With r2SCAN meta-GGA, we obtain for an In atom (bonded to 5 O; 3.21 Å from the defect) at an O vacancy holding one H (charge -1; as H on metal; the missing O was bonded to 2 In and 1 Ga; nearest metals Ga at 1.9 Å, In at 2.1 Å, In at 2.3 Å, In at 3.2 Å and Ga at 3.3 Å) in a-InGaO (In:Ga = 2:1) (remark: not checked against measurements; a learned potential made the glass; metals trap two of the electrons, and in HSE06 such forms are almost never as stable as charge +1; without the cell's charged background, about 0.2 eV higher per unit of positive charge; with the core hole its sign may differ) an initial-state In 1s binding-energy shift (relative to its element's mean in the defect-free film) of -0.12 eV and an initial-state In 1s binding-energy shift (relative to the same atom without the defect) of -0.38 eV. Calculations on an In atom (bonded to 4 O; 2.52 Å from the defect) at two interstitial H from a split H2 (charge 0; as one H on metal and a hydroxyl; the metals nearest to either H are Zn at 1.9 Å, In at 1.9 Å, Ga at 2.4 Å, In at 2.5 Å and Zn at 3.2 Å) in amorphous InGaZnO4 of low density (4.75 g/cm³) with r2SCAN meta-GGA (remark: not checked against measurements; a learned potential made the glass; with the core hole its sign may differ) yield an initial-state In 1s binding-energy shift (relative to its element's mean in the defect-free film) of 0.77 eV and an initial-state In 1s binding-energy shift (relative to the same atom without the defect) of 1.08 eV. Calculations on an In atom (bonded to 6 O; 3.61 Å from the defect) at two interstitial H from a split H2 (charge 0; as one H on metal and a hydroxyl; the metals nearest to either H are Zn at 1.6 Å, Zn at 2.4 Å, In at 2.5 Å, Zn at 2.6 Å and In at 2.7 Å) in a-InZnO (In:Zn = 2:1) with r2SCAN meta-GGA (remark: not checked against measurements; a learned potential made the glass; with the core hole its sign may differ) yield an initial-state In 1s binding-energy shift (relative to its element's mean in the defect-free film) of -0.29 eV and an initial-state In 1s binding-energy shift (relative to the same atom without the defect) of 0.09 eV. With r2SCAN meta-GGA, we obtain for an In atom (bonded to 5 O and 1 H; to 6 O without the defect; 1.97 Å from the defect) at an O vacancy with one H 3.6 Å away (charge -1; as H on metal; the missing O was bonded to 3 In; the metals nearest to the vacant site are Ga at 1.7 Å, In at 1.7 Å, In at 2.3 Å, In at 3.1 Å and In at 3.1 Å) in amorphous In-Ga-Zn oxide (In:Ga:Zn = 3:1:1) (remark: not checked against measurements; a learned potential made the glass; it may ionize in a larger cell; metals trap two of the electrons, and in HSE06 such forms are almost never as stable as charge +1; without the cell's charged background, about 0.2 eV higher per unit of positive charge; with the core hole its sign may differ) an initial-state In 1s binding-energy shift (relative to its element's mean in the defect-free film) of 0.14 eV and an initial-state In 1s binding-energy shift (relative to the same atom without the defect) of 0.43 eV. Calculations on an In atom (with a share of the trapped electrons; neighbours O at 2.08, 2.11 and 2.18 Å; nearest metal Ga at 2.71 Å; 1.66 Å from the defect) at an O vacancy (charge 0; the missing O was bonded to 2 In and 1 Ga; nearest metals Ga at 1.5 Å, In at 1.7 Å, In at 2.5 Å, Ga at 2.8 Å and Zn at 3.1 Å) in amorphous multicomponent oxide with In, Ga and Zn cations in a mole ratio of 2:3:1 with r2SCAN meta-GGA (remark: not checked against measurements; a learned potential made the glass; with the core hole its sign may differ) yield an initial-state In 1s binding-energy shift (relative to its element's mean in the defect-free film) of 0.14 eV and an initial-state In 1s binding-energy shift (relative to the same atom without the defect) of 0.16 eV. With r2SCAN meta-GGA, we obtain for an In atom (bonded to 6 O; to 5 O without the defect; 3.64 Å from the defect) at interstitial H (charge -1; as H on metal; nearest metals Ga at 1.7 Å, In at 1.9 Å, Ga at 3.0 Å, Ga at 3.3 Å and In at 3.3 Å) in amorphous In-Ga oxide (In:Ga = 1:2) (remark: not checked against measurements; a learned potential made the glass; usually not the lowest form at this charge; without the cell's charged background, about 0.2 eV higher per unit of positive charge; with the core hole its sign may differ) an initial-state In 1s binding-energy shift (relative to its element's mean in the defect-free film) of -0.05 eV and an initial-state In 1s binding-energy shift (relative to the same atom without the defect) of -0.34 eV. With r2SCAN meta-GGA, we obtain for an In atom (bonded to 5 O and 1 H; to 5 O without the defect; 2.26 Å from the defect) at an O vacancy holding one H (charge +1; as H on metal; the missing O was bonded to 1 In and 2 Ga; nearest metals Ga at 1.8 Å, In at 2.3 Å, Ga at 3.0 Å, Ga at 3.6 Å and Ga at 3.7 Å) in amorphous In-Ga oxide (In:Ga = 1:5) (remark: not checked against measurements; a learned potential made the glass; includes a lasting rearrangement of the glass; without the cell's charged background, about 0.2 eV higher per unit of positive charge; with the core hole its sign may differ) an initial-state In 1s binding-energy shift (relative to its element's mean in the defect-free film) of -0.11 eV and an initial-state In 1s binding-energy shift (relative to the same atom without the defect) of 0.01 eV. Calculations on an In atom (bonded to 6 O; 3.68 Å from the defect) at an O vacancy (charge +2; the missing O was bonded to 3 In; nearest metals In at 2.2 Å, In at 2.4 Å, In at 2.6 Å, In at 3.0 Å and In at 3.4 Å) in glassy In2O3 with r2SCAN meta-GGA (remark: not checked against measurements; a learned potential made the glass; without the cell's charged background, about 0.2 eV higher per unit of positive charge; with the core hole its sign may differ) yield an initial-state In 1s binding-energy shift (relative to its element's mean in the defect-free film) of 0.07 eV and an initial-state In 1s binding-energy shift (relative to the same atom without the defect) of -0.06 eV.